Simulation summary

| Compound | Case | Functional | Remark | Stable charge across the gap of GaN [e] |
|---|---|---|---|---|
| N dangling bond (backed by two Si) with added H near the interface of Si3N4 on the polar faces of GaN | 2.7 Å into the amorphous Si3N4 from interface 1, the Ga face, (0001), of GaN against Si3N4 | HSE06 | one site in one model; shallow levels aren't counted; a lower structure may be missing; a form with H as a separate proton is probably lower | 0.00 |